Crystal	Theory	Favored charge state with the Fermi energy at the gap centre [e]
Te_Se in free-standing monolayer Janus 2H-WSSe	r2SCAN+rVV10	0.00